crystal & space group & case & method & remark & result \\
\hline
3-atom molybdenum nucleus on the clean RuAl(110) surface & - & unreacted with the surface & GGA-PBEsol & the same calculation in r2SCAN+rVV10 missed its lab check & energy of the heaped or upright form less the flat-lying form 2.30 eV \\
reaction 3 Al(CH3)3(g) + 1/2 [ScBr3]2(g) → Al3Sc(s) + 3 C2H6(g) + 3 CH3Br(g) & - & - & optB88-vdW//rev-vdW-DF2 & this method missed its lab check, putting depositions too far uphill & reaction energy without zero-point or thermal corrections 2.49 eV; Gibbs reaction energy at 200 °C, all gases at 1 bar each 2.29 eV; Gibbs reaction energy at 300 °C, all gases at 1 bar each 2.19 eV; Gibbs reaction energy at 400 °C, all gases at 1 bar each 2.12 eV \\
entrance-channel complex of the gas-phase BBr3 + CH3OH → BBr2OCH3 + HBr protolysis & - & singlet & ωB97X-D3(BJ) & - & length of the B–Br bond that is cleaved in the reaction 1.98 Å; Mayer bond order of the B–Br bond broken in the reaction 1.18; length of the H–O bond that is cleaved in the reaction 0.97 Å; Mayer bond order of the H–O bond broken in the reaction 0.90; separation of the boron and oxygen atoms between which the reaction forms a bond 1.60 Å; Mayer bond order (MBO) of the B–O bond created during the reaction 0.74 \\
transition state in the aqueous cleavage of the Ge-H bond of GeH(GeH3)2-H (a cluster model of germanium) by HCl & - & 3 further explicit waters, etchant at 1 mol/L, its parts already together, direct path with no adduct; at this point: Ge-Cl forms, Ge-H breaks and 2 H transfers & B3LYP-D4/C-PCM & - & r(Ge–H_leaving) 1.787 Å; magnitude of the imaginary vibrational frequency 766 1/cm; length of the partially formed Ge-Cl bond 2.717 Å; angle between the forming bond and the leaving-group bond 177 deg \\
4H-carborundum & P63mc & S-on-Si substitution, in its lowest form at each charge & HSE & the same atoms are lower as another defect; not checked against measurements & (+2/+1) charge transition level above the VBM at -1.5% hydrostatic volume change 2.155 eV; (+2/+1) charge transition level above the VBM at +1.5% hydrostatic volume change 1.941 eV; (+2/+1) charge transition level above the VBM at +2% biaxial strain in the (001) plane 1.597 eV; thermodynamic transition level (+2/+1) relative to the valence band maximum, uniaxial stress along [100] giving -1% strain, energetically preferred orientation 1.984 eV; thermodynamic transition level (+2/+1) relative to the valence band maximum, uniaxial stress along [100] giving +1% strain, energetically preferred orientation 1.906 eV \\
CH3N(CH2)NH2* dissociation to CH3N(CH)NH2* + H* at the (0001) surface of ruthenium & - & - & harmonic transition-state theory on RPBE//rev-vdW-DF2 & - & log10(k1/s⁻¹), forward step, T = 200 °C 8.2; log10(k1/s⁻¹), forward step, T = 300 °C 9.1; log10(k1/s⁻¹), forward step, T = 400 °C 9.7; log10 of the backward rate constant in site⁻¹ s⁻¹ at 300 °C and unit coverages 7.1 \\
amorphous In-Ga-Zn-O (In:Ga:Zn = 5:1:3) & - & Zn atom (bonded to 4 O; 2.29 Å from the defect) at interstitial H (charge +1; as a hydroxyl; nearest metals Zn at 2.3 Å, In at 2.6 Å, In at 2.7 Å, In at 2.7 Å and Zn at 3.0 Å) & HSE06 on r²SCAN geometries & such values missed their lab check; a learned potential made the glass; the sign means little, as η is near 1 & ⁶⁷Zn quadrupole coupling constant (C_Q) 15.8 MHz \\
gas-phase reaction Ni(CO)4 → Ni(CO)3 + CO & - & - & r²SCAN-D4//PBE0-D3(BJ) & this method missed its lab check & bond dissociation energy at 298 K (as an enthalpy) 137.7 kJ mol⁻¹ \\
reaction [Ga(H2O)6]³⁺ + C3H4N2 ⇌ [Ga(C3H4N2)(H2O)5]³⁺ + H2O in aqueous solution & - & ligand, in any protonation state: pyrazole & r²SCAN-D4/SMD//B3LYP-D4 with no outer waters & the same calculation in ωB97M-V/SMD missed its lab check; the method's mean absolute error on like measurements is 8.8 log units & log stability constant (log₁₀ K) at 25 °C 3.1 \\
amorphous In-Ga-Zn oxide (In:Ga:Zn = 3:2:1) & - & In atom (with a share of the trapped electrons; neighbours O at 2.04, 2.21, 2.39 and 2.39 Å; H at 1.89 Å; nearest metal Ga at 2.68 Å; 1.74 Å from the defect) at an O vacancy holding one H (charge -1; as H on metal; the missing O was bonded to 3 In and 1 Ga; nearest metals Ga at 1.6 Å, In at 1.7 Å, In at 2.3 Å, In at 2.5 Å and Ga at 3.7 Å) & r²SCAN & not checked against measurements; a learned potential made the glass; it may ionize in a larger cell; metals trap two of the electrons, and in HSE06 such forms are almost never as stable as charge +1; without the cell's charged background, about 0.2 eV higher per unit of positive charge; with the core hole its sign may differ & In 1s XPS binding energy shift (initial-state approximation) referenced to the mean of all In sites in the defect-free film 0.03 eV; initial-state contribution to the In 1s binding energy shift, referenced to the same atom with no defect present 0.00 eV \\
clean Cu(111) surface & - & reaction Hf(NEtMe)4 → C12H31HfN4* + H* (by C-H scission; Hf(NEtMe)4 = tetrakis(ethylmethylamido)hafnium) at a full inhibitor layer of pyridine (bound by pyridine → C5H4N* + ½ H2; 4.7 per nm²), less one molecule per cell,, 1.48 nm² cell & optB88-vdW//r²SCAN+rVV10 & not checked against measurements & saddle-point energy relative to the isolated reactants 0.70 eV; activation barrier from the adsorbed state 2.01 eV; shift of the transition-state energy by the inhibitor, inhibited less uninhibited surface, each at its best site 1.63 eV; adsorbed-product state energy with respect to the isolated reactants 0.20 eV \\
formation of CuH2I from CuI and H2 by gas-phase oxidative addition & - & - & ωB97X-D3(BJ) & a species has a lower, rearranged form; the path may end in a higher isomer of the product; a species is a high-lying triplet, not what would really form & internuclear distance R(H–H) of the broken bond in the product structure 3.13 Å; residual Mayer bond order of the cleaved H-H bond in the product 0.04; Cu-H distance (shorter new bond in the product) 1.52 Å; Cu-H Mayer bond order (shorter new bond in the product) 0.72; Cu-H distance (longer new bond in the product) 1.62 Å; Cu-H Mayer bond order (longer new bond in the product) 0.56 \\
monoclinic β polymorph of Ga2O3 (C2/m) with Ga-site Hf doping (site fraction 4.17%, dopant density 1.6×10²¹/cm³) & - & periodic array of neutral dopants, site beside 6 O, at the undoped r2SCAN lattice, site symmetry m, no spin-orbit coupling & r²SCAN & not checked against measurements & electron–dopant coupling strength (RMS matrix element × cell volume, Δk = 0.67 Å⁻¹, 1.21 eV from the CB edge) 6 eV Å³ \\
gaseous SiH3 & - & name: silyl radical & CCSD(T)//ωB97X-D3(BJ) & - & adiabatic IP 8.09 eV; adiabatic electron affinity (EA_a) 1.37 eV \\
3C-SiC crystal (F-43m) with 3.0×10²¹ gallium atoms per cubic centimeter incorporated on 6.25% of its carbon sites & - & periodic array of neutral dopants, at the undoped r2SCAN lattice, no spin-orbit coupling & TASK on r²SCAN geometries & not checked against measurements; its carriers are neither clearly free nor bound; the valence band edge is ill-defined & calculated mean energy of the lowest minority-spin impurity band in the gap (above the valence band edge) 0.76 eV; calculated bottom of the lowest minority-spin impurity band in the gap (above the valence band edge) 0.55 eV; calculated top of the lowest minority-spin impurity band in the gap (above the valence band edge) 1.51 eV; occupancy f of the lowest minority-spin impurity band (IB) in the gap 97 %; share on Ga of the lowest minority-spin impurity band in the gap 33 %; fraction of the lowest minority-spin in-gap impurity band localized on the neighbors of Ga 27 % \\
tetragonal SrTiO3 & I4/mcm & vacancy of Ti, charge -1, spin 1/2, about C1 symmetry, nucleus: O with 1 O at 1.32 Å, 1 Ti at 2.39 Å and 4 Sr at 2.74 to 2.84 Å, 1.32 Å from the atom with the most spin & PBEsol on HSE06 geometries & this charge is never the stable one; the state is in doubt; some of the distortion may be the host's own & a_iso(¹⁷O) -19.6 MHz; A_dip(¹⁷O) (A∥ = A_iso + 2A_dip) -69.6 MHz; Voronoi atomic spin population ρ 0.412 electrons \\